DFT results

* CuAgP$_{2}$O$_{4}$ (P1, #1): evGW0@PBEsol calculated smallest direct gap 4.753 eV
* Ni$_{2}$Cu$_{2}$InBi intermetallic (P$\bar{6}$m2, #187): rSCAN (remark: doubtful: it includes the strain energy of another functional's geometry) formation energy 0.13 eV/atom
* Ir3Cu2 (R-3m): PET-OMat-S (machine-learned potential) elastic constant C44 84.81 GPa, Poisson's ratio (Hill average) 0.297, longitudinal speed of sound in a polycrystal 4.809 km/s, transverse speed of sound in a polycrystal 2.582 km/s, elastic Debye temperature 359.0 K
* Ti2ZrMoSe8 (C2/m), +3% biaxial strain in the (100) plane: r²SCAN+rVV10 net magnetic moment 0.18 μB/atom
* RbMgP (P4/nmm): LDA hole mass (harmonic mean over directions) 0.682 m_e
* Cu4Cd2SnSiS2Se6 (Cm), +3% uniaxial strain along [001], other dimensions held: HSE06 mean distance to the nearest neighbour 2.379 Å, shortest distance from Sn to its first shell of neighbours 2.437 Å, longest distance from Sn to its first shell of neighbours 2.553 Å
* ordered FeCo$_{2}$Al$_{0.5}$Ga$_{0.5}$ (P4/nmm, #129): PBEsol density of states within about 0.4 eV of the Fermi level 0.503 states/eV per atom, spin polarisation near the Fermi level -13.16 %, largest spin moment on one atom 2.725 μB
* PbTaNO$_{2}$ (P4/mmm, #123): SevenNet-l3i5 (machine-learned potential) shear modulus (Hill average) 101.8 GPa, Young's modulus (Hill average) 260.7 GPa, elastic constant C11 373.1 GPa, elastic constant C12 104.6 GPa, elastic constant C13 107.1 GPa, elastic constant C33 398.6 GPa
* indium bismuth oxide In$_{2}$BiO$_{5}$ (C2/c, #15): MACE-MPA-0 (machine-learned potential) bulk modulus 121 GPa
* lanthanum antimonide La$_{2}$Sb (I4/mmm, #139), +3.6% isotropic strain within the (001) plane: PBEsol density of states within about 0.2 eV of the Fermi level 1.449 states/eV per atom, energy relative to the unstrained cell 23.23 meV/atom, mean in-plane stress, positive in tension 3.028 GPa
* Mn$_{7}$Cr intermetallic (I4/mmm, #139): PBEsol+SOC (remark: doubtful) density of states within about 0.2 eV of the Fermi level 1.942 states/eV per atom, largest spin moment on one atom 2.406 μB, largest orbital moment on one atom, in size 0.019 μB
* molybdenum zirconium titanium selenide MoZrTiSe$_{6}$ (Cm, #8): PBEsol+DMFT calculated band gap 0.00 eV
* magnesium titanium oxide Mg$_{6}$TiO$_{8}$ (Fm$\bar{3}$m, #225), -1% strain applied along the [001] axis: HSE06 (remark: without LO-TO splitting) highest zone-center phonon frequency 687 cm-1
* MoCu2 (I4/mmm): r²SCAN volume 12.9 Å³/atom
* uranium thallium selenide U$_{2}$TlSe$_{6}$ (Immm, #71), (001)-plane biaxial strain: +3.6%, cell clamped out of plane: PBEsol density of states within about 0.2 eV of the Fermi level 1.630 states/eV per atom, spin polarisation near the Fermi level 92.47 %, largest spin moment on one atom 1.738 μB, energy relative to the unstrained cell 28.33 meV/atom, mean in-plane stress, positive in tension 4.430 GPa
* SrFeSb2O6 (R3): AK13 mean electron effective mass 1.08 m_e